Simulation summary

We ran r²SCAN+rVV10 shifted to the HSE06 gap on Cl8 K1 Sb1 Sr2 (P2/m, monoclinic) and found that its refractive index at 589 nm (at 15° from c) is 1.84, its refractive index at 589 nm (at 15° from a) is 1.86 and its refractive index at 589 nm (along b) is 1.86. We ran r²SCAN shifted to the HSE06 gap on SrYb(OH)2Cl2 (P3m1) and found that its refractive index at 589 nm (across c) is 1.81 and its refractive index at 589 nm (along c) is 1.80. When BaSrNiF6 (P-31c) is calculated with r²SCAN+U shifted to the HSE06 gap, the refractive index at 589 nm (across c) is 1.47 and the refractive index at 589 nm (along c) is 1.46. We ran r²SCAN shifted to the HSE06 gap on monoclinic ScOF (P21/c) and found that its refractive index at 589 nm (perpendicular to the bc plane) is 1.77, its refractive index at 589 nm (along c) is 1.86 and its refractive index at 589 nm (along b) is 1.88. When the europium aluminum hydride EuAlH<sub>5</sub> (P2<sub>1</sub>2<sub>1</sub>2<sub>1</sub>, orthorhombic) is calculated with r²SCAN shifted to the HSE06 gap, the refractive index at 589 nm (along a) is 2.50, the refractive index at 589 nm (along b) is 2.47 and the refractive index at 589 nm (along c) is 2.42. We ran r²SCAN shifted to the HSE06 gap on N2 O1 Zr2 (P1, triclinic) and found that its refractive index at 589 nm (at 33° from a) is 2.68, its refractive index at 589 nm (at 14° from c) is 2.71 and its refractive index at 589 nm (nearly perpendicular to the ac plane) is 2.72. When Br2 Pu1 Se2 (P-1, triclinic) is calculated with r²SCAN+rVV10 shifted to the HSE06 gap, the refractive index at 589 nm (at 27° from a) is 2.12, the refractive index at 589 nm (at 28° from b) is 1.91 and the refractive index at 589 nm (at 51° from c) is 2.38. When As1 F2 K5 S4 (Amm2, orthorhombic) is calculated with r²SCAN+rVV10 shifted to the HSE06 gap, the refractive index at 589 nm (along a) is 1.81, the refractive index at 589 nm (along b) is 1.80 and the refractive index at 589 nm (along c) is 1.82. When Ge1 Se3 Si1 (C2/m, monoclinic) is calculated with r²SCAN+rVV10 shifted to the HSE06 gap, the refractive index at 589 nm (at 14° from c) is 2.97, the refractive index at 589 nm (along b) is 3.00 and the refractive index at 589 nm (at 13° from a) is 3.13. When Rb2SiS3 (C2/m) is calculated with r²SCAN+rVV10 shifted to the HSE06 gap, the refractive index at 589 nm (along b) is 1.88, the refractive index at 589 nm (at 4° from a) is 1.97 and the refractive index at 589 nm (nearly perpendicular to the ab plane) is 1.98. We ran r²SCAN shifted to the HSE06 gap on FrUSbO6 (Imma) and found that its refractive index at 589 nm (along a) is 2.01, its refractive index at 589 nm (along b) is 2.03 and its refractive index at 589 nm (along c) is 2.01. We ran r²SCAN shifted to the HSE06 gap on NaHS3 (P21) and found that its refractive index at 589 nm (at 6° from c) is 2.02, its refractive index at 589 nm (nearly perpendicular to the bc plane) is 2.30 and its refractive index at 589 nm (along b) is 2.33.